Computed values

rhombohedral MgSc2MnO6 [R-3], (11-20) surface plane, thickness t = 10.5 Å | r2SCAN+rVV10 | electron affinity 4.3 eV
RbScGeCl6 [P312], (11-20) surface, 13.3 Å film | HSE06 | electron affinity 2.7 eV
CsAuTe [Pmma], (001) surface, 7.3 Å film | PBEsol+D3(BJ) | electron affinity 1.6 eV
Rb2NbO3F, (100) thin film, approximately 10 Å thick, with Cs on the outermost Rb sites | vdW-DF3-opt1 | electron affinity 3.3 eV